ωB97X-D3(BJ) predicts that gaseous OsOCl⁺ (triplet, cation of: chlorooxoosmium) (remark: a ground state's spin is unsure) has a vibrational wavenumber in the harmonic approximation (mode 1 out of 3, lowest first) of 139 cm⁻¹, a vibrational wavenumber in the harmonic approximation (mode 2 out of 3, lowest first) of 493 cm⁻¹ and a vibrational wavenumber in the harmonic approximation (mode 3 out of 3, lowest first) of 1145 cm⁻¹.
DFT-PBEsol predicts that the band of the bend of OH bonded to two Al (the 3rd highest in wavenumber of 3 such; 2 modes per cell) at the reacting site before the step O-H* + MoF6 → O-MoF5* + HF on hydroxylated α-Al2O3(0001), with 15.3 bridging OH per nm² (1.4 nm² cell) (remark: such values missed their lab check in r2SCAN+rVV10; less sure, as it couples to atoms that were held) has an ω<sub>harm</sub> (intensity-weighted mean) of 737 cm⁻¹.
RPBE at r2SCAN's lattice predicts that B on Si's site next to Te on Si's site in diamond cubic Si (space group Fd-3m) (charge 0, Cs but nearly C3v symmetry, local vibrational mode: the 2nd highest of 2) has a harmonic frequency calculated in the 64-atom host supercell with one k-point of 623 cm⁻¹.
rev-vdW-DF2 predicts that the band of the Si-Cl stretch of Cl bonded to Si (mixed with the skeletal bend at SiH bonded to Cl and two O; one mode per cell) at the reacting site after the step O-SiHCl2* + H2O → O-SiHCl(OH)* + HCl (earlier: SiHCl3 binds at O-H and loses Cl as HCl) on amorphous SiO<sub>2</sub> with 4.1 OH/nm² (1.5 nm² cell) (remark: such values missed their lab check in r2SCAN+rVV10; one small patch, and a learned potential made the glass; the product may have lower forms; less sure, as it couples to atoms that were held) has a harm. freq. of 495 cm⁻¹.
rev-vdW-DF2 predicts that the band of the bend of CH bonded to two C and Ru (mixed with the C-C stretch of CH bonded to two C and Ru; the 2nd highest in wavenumber of 7 such; one mode per cell) at the reacting site after the step aniline → NHPh* + H* (aniline dissociates at a bond to H) on adsorbate-free Ru(0001) (1.0 nm² cell) (remark: such values missed their lab check in r2SCAN+rVV10; the product may have lower forms) has a harm. freq. of 1341 cm⁻¹.
r2SCAN+rVV10 predicts that the band of the N-H stretch of weakly hydrogen-bonded NH bonded to two Si (one mode per cell) at the reacting site after the step N-H* + SiH3(NiPr2) → N-SiH3* + HNiPr2 on β-Si<sub>3</sub>N<sub>4</sub>(0001) with 6.0 NH<sub>2</sub>/nm² and 6.0 NH/nm² (1.5 nm² cell) (remark: such values missed their lab check in r2SCAN+rVV10; the product may have lower forms) has a harm. freq. of 3466 cm⁻¹ and a harmonic frequency ω of the deuterated analog (D for H) of 2531 cm⁻¹.
ωB97X-D3(BJ) predicts that gaseous Hf(OH)⁻ (triplet, anion of: hydroxohafnium) (remark: more diffuse functions might bind the anion more; the ion is at best metastable) has a vibrational wavenumber in the harmonic approximation (mode 1 out of 3, lowest first) of 342 cm⁻¹, a vibrational wavenumber in the harmonic approximation (mode 2 out of 3, lowest first) of 573 cm⁻¹ and a vibrational wavenumber in the harmonic approximation (mode 3 out of 3, lowest first) of 3837 cm⁻¹.
RPBE at r2SCAN's lattice gives the P–C complex (P<sub>C</sub>–C<sub>i</sub>) in 4H-SiC (space group P6<sub>3</sub>mc, hexagonal) (4H polytype, charge +1, C1 symmetry, local vibrational mode: the highest of 2, mainly a stretch of C-C) a harm. freq. of 1175 cm⁻¹.
HSE06 at r2SCAN's lattice predicts that the Ba–C complex (Ba<sub>Hf</sub>–C<sub>O</sub>) in monoclinic HfO<sub>2</sub> (charge +2, at a 3-fold site of O, C1 symmetry, local vibrational mode: the 3rd highest of 3) (remark: its lab check passed, but had no case like this; the structure may be metastable in r2SCAN; may lie within the host's longitudinal optical band) has a harm. freq. of 865 cm⁻¹.
r2SCAN+rVV10 gives the band of the bend of GeH bonded to three Ge (4 modes per cell) at the reacting site after the step SiH2Cl2(g) → SiHCl2* + H* (at two bonded surface atoms (bare Ge and bare Ge)) on H/Ge(110) (H-capped everywhere but the reacting site) (1.4 nm² cell) (remark: the product may have lower forms) an ω<sub>harm</sub> (intensity-weighted mean) of 569 cm⁻¹ and a harmonic frequency ω of the deuterated analog (D for H) of 406 cm⁻¹.
rev-vdW-DF2 predicts that the band of the Si-H stretch of SiH bonded to three Ge (mixed with the Si-H stretch of SiH bonded to two Ge and Si; one mode per cell) on Si<sub>0.5</sub>Ge<sub>0.5</sub>(100)-(2×1):H (one H bonded to each dimer atom) (1.2 nm² cell) (remark: one random arrangement of the alloy) has a harm. freq. of 2081 cm⁻¹.
r2SCAN+rVV10 predicts that a gain peak (mostly the antisymmetric stretch of H bonded to two Ga) in the infrared difference spectrum (after less before, reacting groups only, field normal to the surface, 20 cm-1 line width) of the step H2(g) → H* + H* (at an adatom and the nearest rest atom (bare Ga and bare Ga)) on clean GaN(0001)-2×2 with Ga adatoms (1.0 nm² cell) (remark: the product may have lower forms) has a harm. freq. of 1351 cm⁻¹.
DFT-r2SCAN gives the Al–H complex (Al<sub>Ga</sub>–H<sub>i</sub>) in monoclinic InGaZnO<sub>4</sub> (space group P2/m, monoclinic) (Ga and Zn ordered in rows, charge +1, C1 but nearly Cs symmetry, local vibrational mode: the highest of 4, mainly a stretch of O-H) a harm. freq. of 3664 cm⁻¹, a harmonic LVM frequency ω after D-for-H substitution at the defect of 2660 cm⁻¹ and a harmonic vibrational frequency with ¹⁸O substituted for ¹⁶O at an O site 0.97 Å from the defect H atom of 3654 cm⁻¹.
RPBE at r2SCAN's lattice predicts that Ti on Hf's site next to interstitial H in HfSiO4 (space group I41/amd) (charge +1, C1 symmetry, local vibrational mode: the 3rd highest of 4, a bend or wag of H across its bond to O, in a phonon gap) (remark: its lab check passed, but had no case like this) has a harm. freq. of 769 cm⁻¹.
rev-vdW-DF2 predicts that the band of the bend of NH bonded to Al and Mo (mixed with the antisymmetric Mo-O stretch of O bonded to Mo; one mode per cell) at the reacting site after the step N-H* + MoO2Cl2 → N-MoO2Cl* + HCl on saturated AlN(10-10) with one Al–NH<sub>2</sub> bond per topmost Al and one N–H bond per topmost N (0.9 nm² cell) (remark: the product may have lower forms) has a harm. freq. of 994 cm⁻¹.
ωB97X-D3(BJ) predicts that gaseous SnClI2⁻ (singlet, anion of: chlorodiiodotin) has a vibrational wavenumber in the harmonic approximation (mode 1 out of 6, lowest first) of 51 cm⁻¹, a vibrational wavenumber in the harmonic approximation (mode 2 out of 6, lowest first) of 76 cm⁻¹, a vibrational wavenumber in the harmonic approximation (mode 3 out of 6, lowest first) of 89 cm⁻¹, a vibrational wavenumber in the harmonic approximation (mode 4 out of 6, lowest first) of 174 cm⁻¹, a vibrational wavenumber in the harmonic approximation (mode 5 out of 6, lowest first) of 181 cm⁻¹ and a vibrational wavenumber in the harmonic approximation (mode 6 out of 6, lowest first) of 298 cm⁻¹.
ωB97X-D3(BJ) predicts that gaseous OsOCl2⁻ (doublet, anion of: dichlorooxoosmium) has a vibrational wavenumber in the harmonic approximation (mode 1 out of 6, lowest first) of 96 cm⁻¹, a vibrational wavenumber in the harmonic approximation (mode 2 out of 6, lowest first) of 118 cm⁻¹, a vibrational wavenumber in the harmonic approximation (mode 3 out of 6, lowest first) of 191 cm⁻¹, a vibrational wavenumber in the harmonic approximation (mode 4 out of 6, lowest first) of 353 cm⁻¹, a vibrational wavenumber in the harmonic approximation (mode 5 out of 6, lowest first) of 374 cm⁻¹ and a vibrational wavenumber in the harmonic approximation (mode 6 out of 6, lowest first) of 1038 cm⁻¹.
ωB97X-D3(BJ) gives gaseous Rh(OH)⁺ (quartet, cation of: hydroxorhodium) (remark: a ground state's spin is unsure) a vibrational wavenumber in the harmonic approximation (mode 1 out of 3, lowest first) of 645 cm⁻¹, a vibrational wavenumber in the harmonic approximation (mode 2 out of 3, lowest first) of 788 cm⁻¹ and a vibrational wavenumber in the harmonic approximation (mode 3 out of 3, lowest first) of 3735 cm⁻¹.
RPBE at r2SCAN's lattice gives C on O's site next to Mg on Zr's site in monoclinic ZrO2 (space group P21/c) (charge +2, at a 3-fold site of O, C1 symmetry, local vibrational mode: the highest of 3, mainly a stretch of O-C) (remark: its lab check passed, but had no case like this) a harm. freq. of 1263 cm⁻¹.
DFT-r2SCAN gives the Sn–H complex (Sn<sub>Ga</sub>–H<sub>i</sub>) in ZB GaAs (charge 0, C3v symmetry, local vibrational mode: the highest of 2, mainly a stretch of Sn-H) a harm. freq. of 1452 cm⁻¹, a harmonic frequency calculated in the 64-atom host supercell with one k-point of 1470 cm⁻¹ and a harmonic LVM frequency ω after D-for-H substitution at the defect of 1030 cm⁻¹.
ωB97X-D3(BJ) gives gaseous Mo(O)H2⁺ (doublet, cation of: dihydridooxomolybdenum) a vibrational wavenumber in the harmonic approximation (mode 1 out of 6, lowest first) of 431 cm⁻¹, a vibrational wavenumber in the harmonic approximation (mode 2 out of 6, lowest first) of 618 cm⁻¹, a vibrational wavenumber in the harmonic approximation (mode 3 out of 6, lowest first) of 789 cm⁻¹, a vibrational wavenumber in the harmonic approximation (mode 4 out of 6, lowest first) of 1196 cm⁻¹, a vibrational wavenumber in the harmonic approximation (mode 5 out of 6, lowest first) of 2073 cm⁻¹ and a vibrational wavenumber in the harmonic approximation (mode 6 out of 6, lowest first) of 2077 cm⁻¹.